First-principles data

compound  symmetry  system  method  result
L11 CuPt  R-3m, no. 166  neutral Cu-site vacancy, 32-site supercell  DFT (PBE)  D(E) averaged from about 0.4 eV below to about 0.4 eV above E_F 0.537 states/eV per atom
Zn2Cd2SSe3  Pm, no. 6  neutral Se-site vacancy (site 3 of 3), 32-site supercell  DFT (r2SCAN)  average outward relaxation of the first-neighbor shell around the defect -0.068 Å; displacement d_max of the most displaced host atom 0.967 Å